At the transition-state theory on ωB97M-V//r2SCAN+rVV10 level, bis(ethylcyclopentadienyl)ruthenium adsorbed on a full inhibitor layer of 1,2,4-triazole (bound by triazole + OH* → C2H2N3* + H2O; 3.4 per nm²), less one molecule per cell, on amorphous SiO<sub>2</sub> with 4.1 OH/nm² (cell footprint 1.45 nm²) (remark: not checked against measurements; one patch of a glass that a learned potential made; the slab has a lower form; with estimated vibrations) shows a molecular desorption activation energy from the local Arrhenius slope at 250 °C of 0.86 eV, a log10 k<sub>des</sub> (k<sub>des</sub> in s⁻¹) for desorption of the intact molecule at 150 °C of 7.9, a log10 k<sub>des</sub> (k<sub>des</sub> in s⁻¹) for desorption of the intact molecule at 250 °C of 9.9 and a log10 k<sub>des</sub> (k<sub>des</sub> in s⁻¹) for desorption of the intact molecule at 350 °C of 11.2.
At the transition-state theory on r2SCAN+rVV10 level, tricarbonyl(2,3-dimethylbutadiene)ruthenium adsorbed on amorphous MoO<sub>3</sub> with an OH density of 4.1 nm⁻², as a model of native Mo oxide (cell footprint 1.46 nm²) (remark: not checked against measurements; an electron probably moves on adsorption; one patch of a glass that a learned potential made) shows a molecular desorption activation energy from the local Arrhenius slope at 250 °C of 0.85 eV, a log10(A<sub>des</sub> / s⁻¹) for molecular desorption at 250 °C of 18.6, a log10 k<sub>des</sub> (k<sub>des</sub> in s⁻¹) for desorption of the intact molecule at 150 °C of 8.4, a log10 k<sub>des</sub> (k<sub>des</sub> in s⁻¹) for desorption of the intact molecule at 250 °C of 10.4, a log10 k<sub>des</sub> (k<sub>des</sub> in s⁻¹) for desorption of the intact molecule at 350 °C of 11.7 and a log10 k<sub>des</sub> (k<sub>des</sub> in s⁻¹) for desorption of the intact molecule at 450 °C of 12.6.
According to transition-state theory on optB88-vdW//r2SCAN+rVV10, MoCl5 adsorbed on a full inhibitor layer of pentanenitrile (bound by BuCN → C5H8N* + ½ H2; 2.7 per nm²) on bare W(110) (1.48 nm² cell) (remark: not checked against measurements; with estimated vibrations) has a molecular desorption activation energy from the local Arrhenius slope at 400 °C of 1.67 eV, a log10 k<sub>des</sub> (k<sub>des</sub> in s⁻¹) for desorption of the intact molecule at 250 °C of 2.6, a log10 k<sub>des</sub> (k<sub>des</sub> in s⁻¹) for desorption of the intact molecule at 400 °C of 6.2 and a log10 k<sub>des</sub> (k<sub>des</sub> in s⁻¹) for desorption of the intact molecule at 550 °C of 8.4.
At the transition-state theory on optB88-vdW//r2SCAN+rVV10 level, (benzene)(1,3-cyclohexadiene)ruthenium adsorbed on AlN(0001) with three NH<sub>2</sub> and one NH<sub>3</sub> per four surface Al atoms (cell footprint 1.00 nm²) (remark: not checked against measurements; the polar slab has an unscreened field) shows a molecular desorption activation energy from the local Arrhenius slope at 250 °C of 0.64 eV, a log10 k<sub>des</sub> (k<sub>des</sub> in s⁻¹) for desorption of the intact molecule at 150 °C of 9.6, a log10 k<sub>des</sub> (k<sub>des</sub> in s⁻¹) for desorption of the intact molecule at 250 °C of 11.1, a log10 k<sub>des</sub> (k<sub>des</sub> in s⁻¹) for desorption of the intact molecule at 350 °C of 12.1 and a log10 k<sub>des</sub> (k<sub>des</sub> in s⁻¹) for desorption of the intact molecule at 450 °C of 12.8.
According to transition-state theory on HSE06-D3(BJ)//r2SCAN+rVV10, bis(ethylcyclopentadienyl)ruthenium adsorbed on a full inhibitor layer of ethanol (bound by EtOH + OH* → C2H5O* + H2O; 5.4 per nm²), less one molecule per cell, on amorphous Al2O3 with 7.2 OH per nm² (1.11 nm² cell) (remark: not checked against measurements; one patch of a glass that a learned potential made; the slab has a lower form; with estimated vibrations) has a molecular desorption activation energy from the local Arrhenius slope at 250 °C of 0.79 eV, a log10 k<sub>des</sub> (k<sub>des</sub> in s⁻¹) for desorption of the intact molecule at 150 °C of 8.8, a log10 k<sub>des</sub> (k<sub>des</sub> in s⁻¹) for desorption of the intact molecule at 250 °C of 10.6 and a log10 k<sub>des</sub> (k<sub>des</sub> in s⁻¹) for desorption of the intact molecule at 350 °C of 11.8.
At the transition-state theory on r2SCAN+rVV10 level, bis(acetylacetonato)dicarbonylruthenium adsorbed on a full inhibitor layer of aniline (bound by aniline → C6H6N* + ½ H2; 1.9 per nm²) on pristine Ru(0001) (cell footprint 1.57 nm²) (remark: not checked against measurements; with estimated vibrations) shows a molecular desorption activation energy from the local Arrhenius slope at 250 °C of 2.73 eV, a log10(A<sub>des</sub> / s⁻¹) for molecular desorption at 250 °C of 20.4, a log10 k<sub>des</sub> (k<sub>des</sub> in s⁻¹) for desorption of the intact molecule at 150 °C of -12.2, a log10 k<sub>des</sub> (k<sub>des</sub> in s⁻¹) for desorption of the intact molecule at 250 °C of -5.9 and a log10 k<sub>des</sub> (k<sub>des</sub> in s⁻¹) for desorption of the intact molecule at 350 °C of -1.7.
According to transition-state theory on rev-vdW-DF2//r2SCAN+rVV10, H2 adsorbed on a-TiO<sub>2</sub> substrate with 4.1 OH per nm² after the Ru(DMBD)(CO)<sub>3</sub> precursor has reacted to give surface-bound Ru(DMBD)(CO)<sub>2</sub> and free CO (cell footprint 1.46 nm²) (remark: not checked against measurements; one patch of a glass that a learned potential made) has a molecular desorption activation energy from the local Arrhenius slope at 250 °C of 0.09 eV, a log10 k<sub>des</sub> (k<sub>des</sub> in s⁻¹) for desorption of the intact molecule at 150 °C of 12.4, a log10 k<sub>des</sub> (k<sub>des</sub> in s⁻¹) for desorption of the intact molecule at 250 °C of 12.6, a log10 k<sub>des</sub> (k<sub>des</sub> in s⁻¹) for desorption of the intact molecule at 350 °C of 12.8 and a log10 k<sub>des</sub> (k<sub>des</sub> in s⁻¹) for desorption of the intact molecule at 450 °C of 12.8.
According to transition-state theory on HSE06-D3(BJ)//r2SCAN+rVV10, (dimethylamino)dimethyl(octyl)silane adsorbed on a-Si<sub>3</sub>N<sub>4</sub> with 4.3 NH<sub>2</sub>/nm² and 4.3 NH/nm² (cell footprint 2.33 nm²) (remark: not checked against measurements; one patch of a glass that a learned potential made; the slab has a lower form) has a molecular desorption activation energy from the local Arrhenius slope at 250 °C of 1.13 eV, a log10 k<sub>des</sub> (k<sub>des</sub> in s⁻¹) for desorption of the intact molecule at 150 °C of 6.6, a log10 k<sub>des</sub> (k<sub>des</sub> in s⁻¹) for desorption of the intact molecule at 250 °C of 9.2, a log10 k<sub>des</sub> (k<sub>des</sub> in s⁻¹) for desorption of the intact molecule at 350 °C of 11.0 and a log10 k<sub>des</sub> (k<sub>des</sub> in s⁻¹) for desorption of the intact molecule at 450 °C of 12.2.
According to transition-state theory on rev-vdW-DF2//r2SCAN+rVV10, MoOF4 adsorbed on a full inhibitor layer of aniline (bound by aniline → C6H6N* + ½ H2; 2.6 per nm²), less one molecule per cell, on pristine Mo(110) (cell footprint 1.54 nm²) (remark: not checked against measurements; with estimated vibrations) has a molecular desorption activation energy from the local Arrhenius slope at 400 °C of 4.13 eV, a log10 k<sub>des</sub> (k<sub>des</sub> in s⁻¹) for desorption of the intact molecule at 250 °C of -22.7, a log10 k<sub>des</sub> (k<sub>des</sub> in s⁻¹) for desorption of the intact molecule at 400 °C of -13.8 and a log10 k<sub>des</sub> (k<sub>des</sub> in s⁻¹) for desorption of the intact molecule at 550 °C of -8.1.
At the transition-state theory on ωB97M-V//r2SCAN+rVV10 level, tetrakis(ethylmethylamido)hafnium adsorbed on a full inhibitor layer of trimethoxy(propyl)silane (bound by Si(nPr)(OMe)3 + H* → SiC5H13O2* + CH4O; 2.5 per nm²), less one molecule per cell, on amorphous HfO<sub>2</sub> with 6.7 OH/nm² (cell footprint 1.19 nm²) (remark: not checked against measurements; crowded by its periodic images; one patch of a glass that a learned potential made; with estimated vibrations) shows a molecular desorption activation energy from the local Arrhenius slope at 250 °C of 0.99 eV, a log10 k<sub>des</sub> (k<sub>des</sub> in s⁻¹) for desorption of the intact molecule at 150 °C of 8.6, a log10 k<sub>des</sub> (k<sub>des</sub> in s⁻¹) for desorption of the intact molecule at 250 °C of 10.9 and a log10 k<sub>des</sub> (k<sub>des</sub> in s⁻¹) for desorption of the intact molecule at 350 °C of 12.4.
At the transition-state theory on optB88-vdW//r2SCAN+rVV10 level, RuO4 adsorbed on a full inhibitor layer of thiophene (bound by thiophene → C4H3S* + ½ H2; 3.9 per nm²) on pristine TiN(100) (cell footprint 1.78 nm²) (remark: not checked against measurements; its electronic state is in doubt; with estimated vibrations) shows a molecular desorption activation energy from the local Arrhenius slope at 250 °C of 3.58 eV, a log10 k<sub>des</sub> (k<sub>des</sub> in s⁻¹) for desorption of the intact molecule at 150 °C of -24.9, a log10 k<sub>des</sub> (k<sub>des</sub> in s⁻¹) for desorption of the intact molecule at 250 °C of -16.7 and a log10 k<sub>des</sub> (k<sub>des</sub> in s⁻¹) for desorption of the intact molecule at 350 °C of -11.2.
According to transition-state theory on HSE06-D3(BJ)//r2SCAN+rVV10, pyridine adsorbed on amorphous Ta2O5 with 4.7 OH per nm² (1.27 nm² cell) (remark: not checked against measurements; one patch of a glass that a learned potential made; the slab has a lower form) has a molecular desorption activation energy from the local Arrhenius slope at 250 °C of 1.42 eV, a log10 k<sub>des</sub> (k<sub>des</sub> in s⁻¹) for desorption of the intact molecule at 150 °C of 0.1, a log10 k<sub>des</sub> (k<sub>des</sub> in s⁻¹) for desorption of the intact molecule at 250 °C of 3.4, a log10 k<sub>des</sub> (k<sub>des</sub> in s⁻¹) for desorption of the intact molecule at 350 °C of 5.5 and a log10 k<sub>des</sub> (k<sub>des</sub> in s⁻¹) for desorption of the intact molecule at 450 °C of 7.1.
According to transition-state theory on r2SCAN+rVV10, bis(ethylcyclopentadienyl)ruthenium adsorbed on a full inhibitor layer of trimethoxy(propyl)silane (bound by Si(nPr)(OMe)3 + H* → SiC5H13O2* + CH4O; 2.3 per nm²), less one molecule per cell, on hydroxylated monoclinic ZrO<sub>2</sub>(-111) facet bearing 4.5 bridging OH groups per square nanometer (cell footprint 1.33 nm²) (remark: not checked against measurements; with estimated vibrations) has a molecular desorption activation energy from the local Arrhenius slope at 250 °C of 1.08 eV, a log10(A<sub>des</sub> / s⁻¹) for molecular desorption at 250 °C of 18.2, a log10 k<sub>des</sub> (k<sub>des</sub> in s⁻¹) for desorption of the intact molecule at 150 °C of 5.3, a log10 k<sub>des</sub> (k<sub>des</sub> in s⁻¹) for desorption of the intact molecule at 250 °C of 7.8 and a log10 k<sub>des</sub> (k<sub>des</sub> in s⁻¹) for desorption of the intact molecule at 350 °C of 9.5.